Simulation summary

| Formula | Space group | Theory | Result |
|---|---|---|---|
| Cs₃MnCl₅ (cesium manganese chloride) | #140 | DFT (r2SCAN) | shear modulus (Hill average) 7.64 GPa; Young's modulus (Hill average) 19.28 GPa; elastic constant C11 19.83 GPa; elastic constant C12 8.06 GPa; elastic constant C13 11.09 GPa; elastic constant C33 22.03 GPa |
| HfZr₃Si₂Ge₂ | #6 | PET-MAD-S 1.6 (machine-learned potential) | shear modulus (Hill average) 75.03 GPa; Young's modulus (Hill average) 186.8 GPa; Poisson's ratio (Hill average) 0.245; longitudinal speed of sound in a polycrystal 5.443 km/s; transverse speed of sound in a polycrystal 3.164 km/s; elastic Debye temperature 398.1 K |